r2SCAN gives LiLa2NbO6 (P21/c) (+1% biaxial strain in the (001) plane, other dimensions held) a mean nearest-neighbor separation of 2.091 Å, a minimum distance from Nb to its nearest neighbors of 1.989 Å and a maximum first-shell bond length around niobium of 2.003 Å.
r2SCAN gives ordered Si$_{0.5}$Ge$_{0.5}$ (P$\bar{4}$m2) (under uniaxial strain of +3% in the [100] direction, other dimensions fixed) a mean nearest-neighbor separation of 2.411 Å, a minimum distance from Ge to its nearest neighbors of 2.412 Å and a maximum first-shell bond length around germanium of 2.472 Å.
r2SCAN gives SrMgCuSi2 (I-4m2) (on the lattice of SrMgAuSi2) a mean nearest-neighbor separation of 2.683 Å and an average distance from the Cu site to its 4 nearest neighbors of 2.643 Å.
r2SCAN gives TaNbCSn (P$\bar{3}$m1) (using the VNbCSn cell parameters) a mean nearest-neighbor separation of 2.342 Å and an average distance from the Ta site to its 3 nearest neighbors of 2.164 Å.
r2SCAN gives ordered Cd$_{0.2}$Hg$_{0.8}$Se$_{0.2}$Te$_{0.8}$ (R3m) ((11$\bar{2}$0) in-plane biaxial strain of +4.5%, no out-of-plane cell relaxation) a mean nearest-neighbor separation of 2.855 Å, a minimum distance from Hg to its nearest neighbors of 2.768 Å and a maximum first-shell bond length around mercury of 3.023 Å.
r2SCAN gives wurtzite InP (P63mc) (+1.5% uniaxial strain along [1-100], other dimensions held) a mean nearest-neighbor separation of 2.567 Å, a minimum distance from In to its nearest neighbors of 2.567 Å and a maximum first-shell bond length around indium of 2.575 Å.
r2SCAN predicts that alpha-Ga$_{2}$O$_{3}$ (under uniaxial strain of +4.5% in the [1$\bar{1}$00] direction, other dimensions fixed) has a mean nearest-neighbor separation of 1.939 Å, a minimum distance from Ga to its nearest neighbors of 1.928 Å and a maximum first-shell bond length around gallium of 2.143 Å.
r2SCAN predicts that NaAgLiSb (P6$_{3}$mc) ((0001) in-plane biaxial strain of +1%, no out-of-plane cell relaxation) has a mean nearest-neighbor separation of 2.879 Å, a minimum distance from Na to its nearest neighbors of 2.906 Å and a maximum first-shell bond length around sodium of 3.716 Å.